Calculated properties

We ran HISS on the (010) facet of palladium silver sulfide (PdAgS4) (space group P2/c) (slab thickness = 3.9 Å) (remark: doubtful: it includes the strain energy of another functional's geometry) and found that its surface energy γ is 0.1 J m-2.
We ran PBEsol on a fluorine-for-oxygen substitution (F_O) (site 3 of 4) in CdK2P2O7 (space group C2/c) (1 out of 14) and found that its ΔE_sub is 1.6 eV.
We ran r2SCAN+D4 on the Mg-Cd-Cu-Ga compound MgCdCu3Ga (space group P6_3mc) and found that its electronic density of states near the Fermi level (within about 0.4 eV) is 0.192 states/eV per atom.
We ran HSE06+D3(BJ) on Ga4S3Te3 (space group Cm) and found that its electronic density of states near the Fermi level (within about 0.2 eV) is 0.162 states/eV per atom.
We ran r2SCAN on Zr8N3O2 (space group C2/m) and found that its unit-cell edge length a is 10.49 Å, its b-axis length is 6.534 Å, its c-axis lattice parameter is 5.625 Å, its density is 6.923 g/cc, its avg. NN distance r_NN is 2.265 Å and its interaxial angle β in the conventional cell is 90.72 deg.
When the (110) facet of Zr-Mo compound Zr5Mo (space group P4/mmm) (slab thickness = 7.0 Å) is calculated with v2-sregTM, the electronic density of states near the Fermi level (within about 0.2 eV) is 1.542 states/eV per atom.
We ran HSE12s on the Hf-Ni-Cu-Au compound Hf8Ni6CuAu (space group Cm) (remark: doubtful: it includes the strain energy of another functional's geometry) and found that its formation energy referenced to the Pm phases of Hf4Ni3Au and Hf4Ni3Cu is 0.600 meV atom⁻¹.
When a lanthanum-for-strontium substitution (La_Sr) (site 1 of 2) in CuSr2O2ClBr (space group I4mm) (1 out of 10) is calculated with r2SCAN+SOC, the electronic density of states near the Fermi level (within about 0.4 eV) is 0.104 states/eV per atom.
We ran PET-OMat-S (machine-learned potential) on Fe5SbAs3 (space group Imm2) and found that its bulk modulus K is 93 GPa.
When calcium tin antimonide (CaSn2Sb) (space group P4/mmm) is calculated with r2SCAN+SOC, the electronic density of states near the Fermi level (within about 0.4 eV) is 0.470 states/eV per atom.
When the (100) facet of Mo-Ir-Cu-Al compound MoIr4Cu3Al4 (space group C2) (slab thickness = 8.1 Å) is calculated with HSE06 (remark: doubtful: it includes the strain energy of another functional's geometry), the surface energy γ is 2.2 J m-2.
When Rh2In2Sn (space group P4/mbm) is calculated with r2SCAN, the unit-cell edge length a is 7.030 Å, the c-axis lattice parameter is 3.778 Å, the density is 9.858 g/cc, the avg. NN distance r_NN is 2.695 Å and the closest atom–atom distance is 2.669 Å.
When the (10-10) facet of Sc3As2S (space group P-3m1) (slab thickness = 9.8 Å) is calculated with HSE06, the work function Φ is 4.0 eV.
We ran r2SCAN on the neutral niobium vacancy (V_Nb) (site 5 of 7) in Ta-Nb compound TaNb15 (space group Cmmm) (Nb-rich limit, 32-atom supercell) and found that its defect formation enthalpy ΔH_f is 3.1 eV.
We ran GW (G0W0 from r2SCAN) on Pb5SSe2Te2 (space group Immm) and found that its computed minimum direct band gap is 0.720 eV.
We ran HSE06 on the (010) facet of double perovskite NiMnIn2O6 (slab thickness = 5.3 Å) and found that its avg. NN distance r_NN is 1.913 Å, its geometric slab thickness excluding atomic radii is 4.795 Å and its closest atom–atom distance is 1.781 Å.